Computed values

At the DFT (PBE) level, Y4S5O in Cm shows a mean radius of the first coordination shell around the yttrium site of 2.687 Å.